{"compound": "rhombohedral BaHgS2", "space_group": "R-3m, #166", "method": "PBE", "remark": "without LO-TO splitting", "highest-frequency Γ mode without LO–TO splitting [cm-1]": 357}
{"compound": "orthorhombic HgTlTe", "space_group": "Pnma, #62", "method": "PET-MAD-S 1.6 (machine-learned potential)", "remark": "doubtful: it relaxed to a cell whose proportions differ from the given one's by over 8%", "ΔEf [eV/atom]": -0.17}
{"compound": "orthorhombic perovskite sodium nickel fluoride", "method": "PBE+U", "calculated Eg sampled on the k-grid (possibly larger than the full-zone gap, set to 0 when less than 0.1 eV) [eV]": 5.60}
{"compound": "tetragonal Ba2PbSnO6", "space_group": "P4/mmm, #123", "method": "SevenNet-0 (machine-learned potential)", "cell volume per atom [Å3/atom]": 15.6}